First-principles data

GGA-PBEsol gives BaSrAl2(100) (space group Cmcm, orthorhombic) (9.0 Å film) a mean NN distance of 2.983 angstrom, a distance between the top and bottom atomic planes of the slab of 7.053 angstrom and a minimum atomic pair distance r_min of 2.534 angstrom.
r²SCAN predicts that ScHfP2(110) (space group I4_1/amd, tetragonal) (7.4 Å film) has a mean NN distance of 2.546 angstrom, a distance between the top and bottom atomic planes of the slab of 5.858 angstrom and a minimum atomic pair distance r_min of 2.452 angstrom.
GGA-PBEsol gives the (010) surface of Mn6Rh5Pd (space group Cmmm) (6.4 Å film) a mean NN distance of 2.543 angstrom, a distance between the top and bottom atomic planes of the slab of 4.393 angstrom and a minimum atomic pair distance r_min of 2.474 angstrom.
r²SCAN gives In2GaP2Sb(100) (space group I-4m2, tetragonal) (4.2 Å film) a mean NN distance of 2.450 angstrom, a distance between the top and bottom atomic planes of the slab of 5.463 angstrom and a minimum atomic pair distance r_min of 2.278 angstrom.
r²SCAN gives the (11-20) surface of Hf6InN (space group R-3) (12.6 Å film) a mean NN distance of 2.303 angstrom, a distance between the top and bottom atomic planes of the slab of 11.60 angstrom and a minimum atomic pair distance r_min of 2.068 angstrom.
GGA-PBEsol predicts that In2PSb(110) (space group Amm2, orthorhombic) (6.4 Å film) has a mean NN distance of 2.709 angstrom, a distance between the top and bottom atomic planes of the slab of 5.491 angstrom and a minimum atomic pair distance r_min of 2.528 angstrom.
r²SCAN predicts that La3P2(11-20) (space group R-3m, rhombohedral) (4.1 Å film) has a mean NN distance of 2.794 angstrom, a distance between the top and bottom atomic planes of the slab of 1.867 angstrom and a minimum atomic pair distance r_min of 2.781 angstrom.
r²SCAN gives the (010) surface of LaZn2GaGe (space group Imm2) (6.4 Å film) a mean NN distance of 2.683 angstrom, a distance between the top and bottom atomic planes of the slab of 4.899 angstrom and a minimum atomic pair distance r_min of 2.498 angstrom.
GGA-PBEsol gives La2RhSn4(010) (space group Amm2, orthorhombic) (4.6 Å film) a mean NN distance of 2.835 angstrom, a distance between the top and bottom atomic planes of the slab of 3.181 angstrom and a minimum atomic pair distance r_min of 2.646 angstrom.
r²SCAN predicts that Ba2InO3F(100) (space group P4/nmm, tetragonal) (6.2 Å film) has a mean NN distance of 2.279 angstrom, a distance between the top and bottom atomic planes of the slab of 4.337 angstrom and a minimum atomic pair distance r_min of 2.075 angstrom.
GGA-PBEsol gives a slab cut parallel to the (110) plane of Ba3Ag5 (about 9 Å thick, with Ca for the outermost Ba) a mean NN distance of 2.893 angstrom, a thickness t measured between outermost atomic centres of 6.777 angstrom and a distance from a substituent to the closest unsubstituted atom of the slab of 2.940 angstrom.
GGA-PBEsol gives a slab cut parallel to the (100) plane of Fe3Pt (about 7 Å thick, with Mn for the outermost Fe) a mean NN distance of 2.486 angstrom, a thickness t measured between outermost atomic centres of 6.048 angstrom and a distance from a substituent to the closest unsubstituted atom of the slab of 2.480 angstrom.
r²SCAN gives Nb3CN2(001) (space group Immm, orthorhombic) (14.1 Å film) a mean NN distance of 2.138 angstrom, a distance between the top and bottom atomic planes of the slab of 12.53 angstrom and a minimum atomic pair distance r_min of 2.051 angstrom.
r²SCAN gives Ti3Ru(010) (space group Cmcm, orthorhombic) (8.8 Å film) a mean NN distance of 2.597 angstrom, a distance between the top and bottom atomic planes of the slab of 6.544 angstrom and a minimum atomic pair distance r_min of 2.558 angstrom.
HSE predicts that Pb2HgS3(100) (space group C2/m, monoclinic) (18.0 Å film) has a mean NN distance of 2.600 angstrom, a distance between the top and bottom atomic planes of the slab of 16.05 angstrom and a minimum atomic pair distance r_min of 2.438 angstrom.
r²SCAN predicts that Ti3MoC3(001) (space group Cmcm, orthorhombic) (8.6 Å film) has a mean NN distance of 2.090 angstrom, a distance between the top and bottom atomic planes of the slab of 6.719 angstrom and a minimum atomic pair distance r_min of 2.058 angstrom.
GGA-PBEsol gives a slab cut parallel to the (001) plane of Ti2Co (about 10 Å thick ({100} on the underlying cubic axes), with Zr for the outermost Ti) a mean NN distance of 2.589 angstrom, a thickness t measured between outermost atomic centres of 8.090 angstrom and a distance from a substituent to the closest unsubstituted atom of the slab of 2.696 angstrom.
r²SCAN+rVV10 predicts that a nanosheet of TlCdFBr2 (space group P2_1/m, monoclinic) (2 layers) has a mean NN distance of 2.518 angstrom, a thickness t measured between outermost atomic centres of 11.59 angstrom and an average layer-to-layer distance of 7.166 angstrom.
r²SCAN predicts that ScAl2(11-20) (space group P6/mmm, hexagonal) (8.9 Å film) has a mean NN distance of 2.737 angstrom, a distance between the top and bottom atomic planes of the slab of 6.929 angstrom and a minimum atomic pair distance r_min of 2.582 angstrom.
GGA-PBEsol gives Co5Pd3(11-20) (space group P3m1, trigonal) (3.9 Å film) a mean NN distance of 2.365 angstrom, a distance between the top and bottom atomic planes of the slab of 2.760 angstrom and a minimum atomic pair distance r_min of 2.194 angstrom.
GGA-PBEsol gives the (010) surface of Ge3SSeTe (space group Cm) (5.9 Å film) a mean NN distance of 2.485 angstrom, a distance between the top and bottom atomic planes of the slab of 4.129 angstrom and a minimum atomic pair distance r_min of 2.223 angstrom.
r²SCAN predicts that Ca3Pd2Ga3Ge(10-10) (space group P-62m, hexagonal) (12.6 Å film) has a mean NN distance of 2.750 angstrom, a distance between the top and bottom atomic planes of the slab of 11.32 angstrom and a minimum atomic pair distance r_min of 2.564 angstrom.
r²SCAN gives the (100) surface of ScZrAl (space group I4mm) (11.0 Å film) a mean NN distance of 2.914 angstrom, a distance between the top and bottom atomic planes of the slab of 9.501 angstrom and a minimum atomic pair distance r_min of 2.814 angstrom.
r²SCAN gives Ca5Pt2(001) (space group C2/c, monoclinic) (3.7 Å film) a mean NN distance of 2.790 angstrom, a distance between the top and bottom atomic planes of the slab of 3.487 angstrom and a minimum atomic pair distance r_min of 2.759 angstrom.